DFT results

HSE06 predicts that the Al_Ti substitution in the Ti$_{3}$AlC(001)/amorphous HfO$_{2}$/Ti$_{3}$AlC(001) sandwich (in the terminating plane of the electrode at interface 1, site with 4 Al, 1 C and 1 O bonded neighbors, sheet density 7.2×10¹³ cm⁻²) (remark: one site in one model; run without spin; only its sign was checked against measurements) has a shift of the electron barrier (positive if the effective work function rises) of -0.02 eV.
LAK predicts that a Ti vacancy in a stack of amorphous HfO2 and amorphous SiO2 between TiN(001) electrodes with 1.7 more O per nm² (in the electrode's outer plane at interface 1 (with the amorphous HfO2), at a site bonded to 5 N + 1 O, 8.6×10¹³ per cm²) (remark: one site in one model; only its sign was checked against measurements) has a shift of the electron barrier (positive if the effective work function rises) of 0.30 eV.